Computed values

Calculations on tetragonal RhCaN (No. 123) with PBEsol (remark: without LO-TO splitting) yield a highest phonon wavenumber at q = 0 (without LO–TO splitting) of 840 cm⁻¹. With r²SCAN, we obtain for a lead dopant on an indium site in tetragonal In2ZnZr3 (No. 123) (site fraction 1/18) an a-axis length of 3.121 Å, a lattice constant c of 12.80 Å, a mean distance between the dopant and its 12 nearest neighbours of 3.171 Å and a lattice volume change on a per-atom basis of 0.246 %.